{"compound": "CaMgScIn", "space_group": "F-43m", "system": "Ag atom occupying a Mg lattice site, 1 in 8", "method": "r2SCAN+SOC", "DOS near EF (about ±0.4 eV) [states/eV per atom]": 0.564}
{"compound": "LaAu2Ge2", "space_group": "I4/mmm", "system": "Pd substituting for Au, 1 in 10", "method": "r2SCAN+SOC", "DOS near EF (about ±0.4 eV) [states/eV per atom]": 0.299}
{"compound": "GaGe2Bi", "space_group": "I-42d", "system": "Al substituting for Ge, 1 in 16", "method": "r²SCAN", "DOS near EF (about ±0.4 eV) [states/eV per atom]": 0.140}
{"compound": "Pt2CuGa", "space_group": "I4/mmm", "system": "neutral vacancy on the Pt sublattice, 32-atom cell", "method": "PBEsol", "DOS near EF (about ±0.4 eV) [states/eV per atom]": 0.279}
{"compound": "Hf3Ru4Al", "space_group": "R-3m", "system": "neutral vacancy on the Ru sublattice (8-fold site), 32-atom cell", "method": "PBEsol", "DOS near EF (about ±0.4 eV) [states/eV per atom]": 0.396}
{"compound": "ordered Ge1.5Si3.5C", "space_group": "Cm", "method": "MS0", "DOS near EF (about ±0.4 eV) [states/eV per atom]": 0.030}
{"compound": "Sr2MgZn4Si3", "space_group": "P-4m2", "system": "neutral Sr vacancy, 30-atom cell", "method": "BEEF-vdW", "DOS near EF (about ±0.4 eV) [states/eV per atom]": 0.302}
{"compound": "L12 TaRh3", "space_group": "Pm-3m", "system": "V substituting for Rh, 1 in 24", "method": "r²SCAN", "DOS near EF (about ±0.4 eV) [states/eV per atom]": 0.554, "degree of spin polarisation around EF [%]": 4.76, "total spin moment per cell [μ_B]": 1.133, "maximum local spin moment [μ_B]": 1.115}
{"compound": "HfTiInN", "space_group": "P-3m1", "method": "PBEsol", "DOS near EF (about ±0.4 eV) [states/eV per atom]": 0.422}
{"compound": "Au2InSn3", "space_group": "P-6m2", "system": "neutral Sn on the In site, 36-atom cell", "method": "HSE06", "DOS near EF (about ±0.4 eV) [states/eV per atom]": 0.382}
{"compound": "Hf3NbC2Si2", "space_group": "P3m1", "system": "neutral Nb on the Hf site (site 1 of 3), 32-atom cell", "method": "rSCAN", "DOS near EF (about ±0.4 eV) [states/eV per atom]": 0.378}
{"compound": "LaScAl4", "space_group": "F-43m", "system": "Zr atom occupying a La lattice site, 12.5% Zr", "method": "r²SCAN", "remark": "doubtful: the k-mesh, or the interpolation on it, may be too coarse", "DOS near EF (about ±0.4 eV) [states/eV per atom]": 0.526}
{"compound": "Ti6MnIn2", "space_group": "P-62m", "method": "LDA", "DOS near EF (about ±0.4 eV) [states/eV per atom]": 1.222}
{"compound": "NbSn3S8", "space_group": "P3m1", "method": "rev-vdW-DF2", "DOS near EF (about ±0.4 eV) [states/eV per atom]": 0.206}
{"compound": "BaSrPdAg3Ga4", "space_group": "I2_12_12_1", "method": "optB88-vdW", "DOS near EF (about ±0.4 eV) [states/eV per atom]": 0.539}
{"compound": "Sr3Ta2TiO9", "space_group": "P-3m1", "method": "LDA", "DOS near EF (about ±0.4 eV) [states/eV per atom]": 0.206}
{"compound": "La4Br5Cl", "space_group": "C2/m", "system": "neutral La vacancy (next to 4 Br and 2 Cl), 30-atom cell", "method": "HSE06", "DOS near EF (about ±0.4 eV) [states/eV per atom]": 0.285}
{"compound": "Mo4Cr3", "space_group": "Cmmm", "method": "r²SCAN", "DOS near EF (about ±0.4 eV) [states/eV per atom]": 0.895}
{"compound": "L21 NbRu2Al", "system": "Co atom occupying an Al lattice site, 1 in 8", "method": "r²SCAN", "DOS near EF (about ±0.4 eV) [states/eV per atom]": 0.276, "degree of spin polarisation around EF [%]": 0.19, "total spin moment per cell [μ_B]": 2.704, "maximum local spin moment [μ_B]": 2.244}
{"compound": "ordered Sr1.75Ca0.25Sb0.5As0.5", "space_group": "Immm", "system": "close pair", "method": "HSE12", "DOS near EF (about ±0.4 eV) [states/eV per atom]": 0.384}
{"compound": "SrGa6", "space_group": "P4/mmm", "system": "neutral Sr interstitial, 28-atom cell", "method": "HSEsol", "DOS near EF (about ±0.4 eV) [states/eV per atom]": 0.232}
{"compound": "Nb2AlC MAX phase", "space_group": "P63/mmc", "system": "Ca substituting for Nb, 25% Ca", "method": "AM05", "DOS near EF (about ±0.4 eV) [states/eV per atom]": 0.549}
{"compound": "NbMoS3Se", "space_group": "Cm", "system": "Bi atom occupying a Se lattice site (next to 3 Mo), 1 in 6", "method": "rVV10", "DOS near EF (about ±0.4 eV) [states/eV per atom]": 0.475, "maximum local spin moment [μ_B]": 0.000}
{"compound": "Ta2Se", "system": "neutral Ta vacancy (14-fold site) in a sheet, 54-atom cell", "method": "r2SCAN+SOC", "DOS near EF (about ±0.4 eV) [states/eV per atom]": 0.521}
{"compound": "cobalt monoaluminide", "space_group": "P3m1", "method": "LDA", "DOS near EF (about ±0.4 eV) [states/eV per atom]": 0.895, "degree of spin polarisation around EF [%]": -28.48, "maximum local spin moment [μ_B]": 1.670}
{"compound": "Hf3CoSi3", "space_group": "C2/m", "method": "r²SCAN", "DOS near EF (about ±0.4 eV) [states/eV per atom]": 0.469}
{"compound": "PdPtNi2Ge2", "space_group": "P4mm", "system": "Si atom occupying a Ge lattice site (next to 4 Ni, 1 Pd and 4 Pt), 1 in 8", "method": "HSE06", "DOS near EF (about ±0.4 eV) [states/eV per atom]": 0.147}
{"compound": "Ga4NPAs2", "space_group": "Pmm2", "system": "Sb substituting for N, 1 in 4", "method": "r²SCAN", "remark": "doubtful: the average over energy may be far from the value at the Fermi level itself, and can even change the other way", "DOS near EF (about ±0.4 eV) [states/eV per atom]": 0.038}
{"compound": "Ga2AlNAs2", "space_group": "Cm", "method": "r²SCAN", "DOS near EF (about ±0.4 eV) [states/eV per atom]": 0.027}
{"compound": "Cu2Al3", "space_group": "P-3m1", "system": "Ta atom occupying an Al lattice site (6-fold site), 1 in 27", "method": "r2SCAN+SOC", "DOS near EF (about ±0.4 eV) [states/eV per atom]": 0.302}
{"compound": "Ba2Ir3O9", "space_group": "I23", "system": "P substituting for O (site 2 of 2), 1 in 18", "method": "HSE06", "DOS near EF (about ±0.4 eV) [states/eV per atom]": 0.238}
{"compound": "SrIn4Ga3", "space_group": "P4/mmm", "system": "neutral In on the Ga site (8-fold site), 32-atom cell", "method": "BEEF-vdW", "DOS near EF (about ±0.4 eV) [states/eV per atom]": 0.352}